First-principles data

## reaction Zr(N(CH3)2)2(Cp)* → Zr(N(CH3)2)2* + (Cp)* on Si-terminated ZrSi2(021) (axes c < a < b)
RPBE//rev-vdW-DF2 results
remark: the saddle has no imaginary mode on a rigid slab; the barrier may be far too high, as the path may not begin at the reactant's lowest pose; DFT didn't follow the whole path
intrinsic activation energy of the surface step, from the adsorbed reactant: 1.57 eV

## reaction Ni(cyclo[CCHCHCHCH])* → Ni* + cyclo[CCHCHCHCH]* on Ni-terminated δ-Ni2Si(100) (axes b < a < c)
rev-vdW-DF2 results
remark: this method missed its lab check; the saddle has no imaginary mode on a rigid slab
intrinsic activation energy of the surface step, from the adsorbed reactant: 0.71 eV

## ring-opening reaction of cyclo[CCCHCHCHCH]* to adsorbed CCHCHCHCHC over Ru(10-15)
RPBE//rev-vdW-DF2 results
intrinsic activation energy of the surface step, from the adsorbed reactant: 0.67 eV

## decomposition of SiF<sub>3</sub>I* into SiF<sub>3</sub>* and I* over Ni/Si-terminated NiSi(010) (lattice constants ordered b < a < c)
RPBE//rev-vdW-DF2 results
remark: the reactant is unbound in this method, so this means little
intrinsic activation energy of the surface step, from the adsorbed reactant: 0.42 eV